Simulation summary

splitting of the germanium model compound Ge(GeH$_3$)(OH)$_2$-GeH$_3$ at the Ge-Ge bond by the OH⁻ anion in water, microsolvated with 1 extra H2O, 1 mol·L⁻¹ etchant, associative (via adduct); ωB97M-V/SMD//B3LYP-D4 (remark: this method missed its lab check; with so few waters the barrier may be far off; ωB97M-V's barriers for Ge and SiGe are far above those from measured etch rates); effective activation Gibbs energy at 25 °C (maximum rise above the lowest preceding minimum, reactants included): 57.2 kJ mol⁻¹; log10 of the pseudo-first-order Eyring rate constant per bond in s⁻¹ at 25 °C and 1 mol/L etchant: 2.8; log10 k$_{Eyring}$ (second order, per bond, k in L mol⁻¹ s⁻¹, dilute limit, 25 °C): 4.1
bare (001) surface of C54-TiSi$_2$, surface Ti atom (bonded to 7 Si, and to N of the adsorbate; 0.2 Å above the adsorbate-free surface's top heavy atom) beside reacted HfCp(NMe2)3 (split into C6H18HfN3 (on Si and Ti) and C5H5 (on Ti)), adsorbate coverage of 0.64 per nm²; r2SCAN ΔSCF on r2SCAN+rVV10 geometries (remark: its lab check passed, but had no case like this; the thin slab distorts; the surface is metastable, as it has a lower form; its calibration, in a metal, may not carry over; other products may be lower); Ti 2p3/2 binding energy (referenced to the Fermi level, calibrated to one measured line): 454.06 eV
amorphous InGaO_x (In/Ga = 1/2), Ga atom (bonded to 5 O; 3.86 Å from the defect) at an O vacancy (charge 0; the missing O was bonded to 3 Ga; nearest metals Ga at 1.5 Å, In at 2.2 Å, Ga at 2.8 Å, Ga at 2.9 Å and Ga at 3.4 Å); r2SCAN (remark: not checked against measurements; a learned potential made the glass; with the core hole its sign may differ); Ga 1s BE shift (initial state only) vs. mean Ga BE of the defect-free film: -0.09 eV; change in the atom's initial-state Ga 1s binding energy on introducing the defect: 0.04 eV
bare β-Si3N4(0001), C atom (bonded to 3 H and Pt; C-Pt 1.99 Å) of intact adsorbed Pt(MeCp)Me3, coverage 0.67 per nm²; r2SCAN ΔSCF on r2SCAN+rVV10 geometries (remark: not checked against measurements; the surface is metastable, as it has a lower form; partly dissociated, with a bond stretched by over 18%; at best metastable, as a reacted form is lower); core-level C 1s binding-energy shift (relative to C bonded to 3 H and Pt in gaseous Pt(MeCp)Me3): 1.67 eV; initial-state part of the C 1s shift (relative to C bonded to 3 H and Pt in gaseous Pt(MeCp)Me3): 3.04 eV; final-state (screening) part of the C 1s shift (relative to C bonded to 3 H and Pt in gaseous Pt(MeCp)Me3): -1.37 eV
the reaction NiCp(NO)* → Ni(cyclo[CCHCHCHCH])(NO)* + H* on Ni/Si-terminated NiSi(111) precovered with 2.6 Si per nm², 1.16 nm² cell; RPBE//rev-vdW-DF2 (remark: an adsorbed state may be short-lived); E$_a$ from the adsorbed reactant: 1.30 eV
(111) CaF$_2$, reaction CaBr* + F* + SiBr4(g) → CaBr2* + SiFBr3(g) at a top Ca atom (originally bonded to 7 F), surface area of 1.52 nm² per cell; ωB97M-V//r2SCAN+rVV10 (remark: not checked against measurements; a state may be metastable); reaction energy ΔE for taking up the ligand: -0.69 eV
amorphous indium gallium zinc oxide with an atomic ratio of In:Ga:Zn = 2:1:3, O atom (bonded to 2 In and 1 Zn; 3.47 Å from the defect) at an O vacancy holding one H (charge -1; as H on metal; the missing O was bonded to 3 In; nearest metals In at 2.1 Å, In at 2.6 Å, In at 2.6 Å, Ga at 2.6 Å and Ga at 3.1 Å); r2SCAN (remark: not checked against measurements; a learned potential made the glass; the structure isn't a minimum in HSE06; it may ionize in a larger cell; metals trap two of the electrons, and in HSE06 such forms are almost never as stable as charge +1; without the cell's charged background, about 0.2 eV higher per unit of positive charge; with the core hole its sign may differ); O 1s BE shift (initial state only) vs. mean O BE of the defect-free film: -0.27 eV; change in the atom's initial-state O 1s binding energy on introducing the defect: 0.07 eV
corundum (aluminium oxide), pair made of zinc on the aluminum site and fluorine on the oxygen site (ZnAl–FO), charge -1, spin 1/2, about C1 symmetry, nucleus: Al with 5 O at 1.83 to 2.00 Å, 3.27 Å from the atom with the most spin; HSE06 (remark: this charge is never the stable one; the sign means little, as η is near 1); e²qQ/h of ²⁷Al: -3.15 MHz; electric field gradient asymmetry parameter: 0.98
wurtzite AlN [P63mc], Sb on N's site, net spin 0 μB at charge +6 and 1 μB at charge +5; DD-r2SCAN (remark: one charge is never the lowest (negative U); an unsure charge correction; such values missed their lab check); E(q = +6, R$_{eq}$ of q = +5) − E(q = +6, R$_{eq}$ of q = +6): 1.12 eV; Huang–Rhys S of the final charge state +6 after a vertical transition at the geometry of charge state +5: 31; effective phonon energy at charge +6, +6/+5 configuration coordinate: 31 meV; E(q = +5, R$_{eq}$ of q = +6) − E(q = +5, R$_{eq}$ of q = +5): 1.17 eV; Huang–Rhys S of the final charge state +5 after a vertical transition at the geometry of charge state +6: 34; effective phonon energy at charge +5, +6/+5 configuration coordinate: 30 meV
rutile-type TiO$_2$ with 1 Zn and 2 Ta substituted on the Ti sublattice per 16-formula-unit cell, most stable ordering identified (Cm), optimized at zero stress; r2SCAN+rVV10 (remark: not checked against measurements; the rutile cell can't hold a distortion that may lower it); calculated VBM–CBM gap: 2.25 eV
amorphous Ga2O3, H atom (neighbours Ga at 1.57 Å (which has 4 O), Ga at 2.07 Å (3 O); nearest O at 2.36 and 2.46 Å) at an O vacancy holding one H (charge -1; as H on metal; the missing O was bonded to 3 Ga; nearest metals Ga at 1.4 Å, Ga at 1.7 Å, Ga at 2.1 Å, Ga at 3.1 Å and Ga at 3.5 Å); r2SCAN (remark: such values missed their lab check, which had only other elements; a learned potential made the glass; metals trap two of the electrons); nuclear quadrupole coupling constant C_Q of ²H: 0.072 MHz; quadrupolar asymmetry parameter η$_Q$: 0.22
perovskite BaTiO3 with 6 Sr for Ba and 6 Hf for Ti in 8 formula units, one quasi-random cell, stress-free, space group Cc, pseudocubic axes a ≤ b ≤ c; PBEsol (remark: not checked against measurements); lattice parameter a: 4.048 Å; b: 4.048 Å; lattice parameter c: 4.066 Å; formula unit volume V$_{fu}$: 66.63 Å^3; largest cell-angle deviation Δθ$_{max}$ from 90°: 0.1 deg